- cubic Ca<sub>3</sub>NaSiS<sub>3</sub> in I-43m, cubic: HSE06 computed band-gap energy 2.42 eV
- triclinic TiCrO<sub>3</sub> in P-1, triclinic: r2SCAN+U volume 10.3 A^3/atom
- ilmenite-type ZnGeO<sub>3</sub>: r2SCAN+U, scaled to measurement r²SCAN+U emission energy E<sub>em</sub> of Mn²⁺ 1.88 eV
- RbTa2O5F in I-4m2: r²SCAN formation energy per atom -3.10 eV/atom
- monoclinic TcV<sub>7</sub>Ta<sub>7</sub>BiO<sub>40</sub> in Cm, monoclinic: r2SCANh calculated density 4.70 g/cm^3, energy relative to competing phases 36 meV/atom
- orthorhombic Nb<sub>2</sub>B<sub>3</sub>(131) surface in Cmcm, orthorhombic: r²SCAN E<sub>vac</sub> − E<sub>F</sub> 4.29 eV
- tetragonal InCdCuAgS<sub>4</sub> in I-4, tetragonal: r²SCAN calculated density 4.83 g/cm^3, energy relative to competing phases 56 meV/atom, atomisation energy per atom 3.26 eV/atom, density of states at the Fermi energy 0.62 per eV per atom
- rhombohedral Au<sub>6</sub>V<sub>2</sub>Ti<sub>2</sub>N<sub>3</sub>(0001) surface in R-3m, rhombohedral: r²SCAN surface energy 0.94 J m-2
- trigonal Al<sub>4</sub>HfC<sub>4</sub> in P-3m1, trigonal: the study of doping limits (r2SCAN, against HSE06's band edges) VBM-referenced Fermi energy at the hole-doping limit 0.10 eV, n-type dopability limit below the conduction-band minimum (CBM) -1.19 eV
- Hf2SnO5 in Pca21, Sc on Hf's site: a hydrogen-like model (on r2SCAN+rVV10's band mass) (remark: a hydrogen-like estimate) trap depth of the deepest defect level, relative to the nearest band edge 0.06 eV, dopant acceptor ionization energy E<sub>A</sub> − E<sub>V</sub> 0.06 eV
- tetragonal PdBaS in I4/mmm, tetragonal, neutral vacant S site (Va<sub>S</sub>): r²SCAN change in total supercell magnetisation on introducing a vacancy 0.00 μ_B
- SrIn14TcO24 in P-1: r²SCAN (remark: the magnetic order is undecided) largest atomic magnetic moment 1.77 μ_B, saturation magnetisation μ_0M_s 0.07 T, energy change from FM to the most stable non-FM ordering 0.0 meV per magnetic atom
- monoclinic Mo<sub>2</sub>BaO<sub>5</sub>F<sub>4</sub> in P2<sub>1</sub>, monoclinic: r2SCAN+rVV10 computed minimum direct band gap 2.33 eV, computed band gap including spin-orbit coupling 2.27 eV
- monoclinic BeCaSi<sub>2</sub>P<sub>4</sub> in Pc, monoclinic: HSE06 computed band-gap energy 2.22 eV
- RbSc2Ti3N6 in P3m1: r²SCAN equilibrium crystal shape (ECS) elongation 1, energy of formation of a 5 nm nanocrystal -1.623 eV/atom
- orthorhombic Sn<sub>2</sub>SrO<sub>3</sub> in Ibca, orthorhombic: HSE06 net magnetization 0.00 μ_B/atom